Calculated properties

amorphous InGaZnO4, O atom (bonded to 1 In, 1 Ga and 2 Zn; 2.71 Å from the defect) at an O vacancy holding one H (charge +1; as H on metal; the missing O was bonded to 2 In and 2 Zn; nearest metals In at 2.0 Å, Zn at 2.2 Å, Zn at 2.2 Å, In at 2.6 Å and Zn at 3.2 Å); LAK on r²SCAN geometries (remark: such values missed their lab check; a learned potential made the glass); C_Q (e²qQ/h) of ¹⁷O -2.30 MHz